Computed values

We ran MS2 on LaRhAl4Si2 in #123 and found that its formation energy from the elements is -0.61 eV atom⁻¹.
When La3Tl3SeS2Te3 in #8 is calculated with HSE06, the theoretical energy gap is 2.05 eV.
We ran LDA on Mg2Pd2Al in #71 (uniaxial [001] strain of +1.5%) and found that its average volume per atom is 16.9 A^3/atom.
We ran PET-OMat-S (machine-learned potential) on InAl2NAs2 in #156 ((0001) in-plane biaxial strain of -1.5%) and found that its average volume per atom is 20.3 A^3/atom.